First-principles data

ordered Hf0.5Zr0.5O2 [Pc, no. 7], Al_Zr–Ti_Hf complex, polar orthorhombic phase, Hf and Zr in alternate (001) planes, charge -2, spin 1/2, about C1 symmetry, nucleus: Zr with 7 O at 2.05 to 2.23 Å, 3.4 Å from the atom with the most spin | hybrid DFT (HSE06) (remark: not checked against measurements) | e²qQ/h (⁹¹Zr) -17.5 MHz | EFG asymmetry (V_xx − V_yy)/V_zz 0.57
monoclinic ZrO2 [P21/c], Ba on Zr's site, charge -1, spin 1/2, about C1 symmetry, nucleus: Zr with 7 O at 1.99 to 2.36 Å, 2.29 Å from the atom with the most spin | hybrid DFT (HSE06) (remark: this charge is never the stable one) | e²qQ/h (⁹¹Zr) -45.2 MHz | EFG asymmetry (V_xx − V_yy)/V_zz 0.12 | spin-up minus spin-down electron count in the atom's Voronoi cell -0.014 electrons | local s-channel spin population (PAW-sphere projection) -0.003 electrons | p-orbital spin population in the atom's PAW sphere -0.001 electrons | d-orbital spin population in the atom's PAW sphere -0.010 electrons